Simulation summary

We ran r2SCAN+rVV10 with HSE06 band edges on R-3m CuAlO2(01-12) on I-42d ZnCN2(110) and found that its valence-band offset (CuAlO₂ minus ZnCN₂) is 1.26 eV and its conduction-band offset (CuAlO₂ minus ZnCN₂) is -0.165 eV.

We ran r2SCAN+rVV10 with HSE06 band edges on cubic ZnSe(110) on top of cubic AlAs(110) and found that its valence-band offset (ZnSe minus AlAs) is -0.535 eV and its conduction-band offset (ZnSe minus AlAs) is -0.173 eV. Experiment gives the interface of ZnSe with AlAs a valence band offset of 0.4 eV (AlAs's edge is the higher).